First-principles data

bare NiSi(010), in the setting Pnma, whose b is the shortest axis, Cl atom (bonded to B, and to Si of the surface) of intact adsorbed BCl3, coverage 0.89 per nm²; r2SCAN+rVV10 (remark: the thin slab distorts; the surface is metastable, as it has a lower form; at best metastable, as a reacted form is lower); internuclear distance of the chlorine-boron bond 2.05 angstrom; distance from adsorbate Cl to the bonded surface Si atom 2.29 angstrom; vertical distance above the highest heavy atom of the adsorbate-free surface 2.0 angstrom